the gas-phase ion-pair formation e⁻ + InH3(PH3) → InH2(PH3)⁺ + H⁻ + e⁻ by ωB97M-V//ωB97X-D3(BJ) (remark: not checked against measurements) → thermochemical threshold energy at 0 K 8.18 eV
cobalt (P6₃/mmc), unsupported Ø 1.27 nm nanowire with [21̄1̄0] axial orientation, made, 30 atoms/cell, 300 K, I ∥ wire axis by DFT-PBEsol (remark: not checked against measurements; a lower magnetic state may have been missed; the k-mesh may miscount a channel) → ballistic conductance 21.0 G₀, ballistic conductance per cross-sectional area 1.29 ×10¹⁵ S/m², ratio to the bulk's ballistic conductance per area 1.16, ratio to the bulk's conductivity (at the same constant relaxation time) 1.11, share of the ballistic conductance in the majority spin channel 41 %
wurtzite GaN with 8.33% Y on the cation sublattice, (0001) film, equibiaxial strain +1%, one SQS realization, cell contents Ga₄₄Y₄N₄₈ by DFT-PBEsol (remark: not checked against measurements) → electromechanical coupling kt² 4.6 %
the gas-phase protolysis MoCp(CO)2(NO) + N2H4 → Mo(NH2NH)(CO)2(NO) + CpH by ωB97X-D3(BJ) → reaction entropy at 298 K and 1 bar 10.9 J/(mol K), zero-point contribution to the reaction enthalpy -4.7 kJ/mol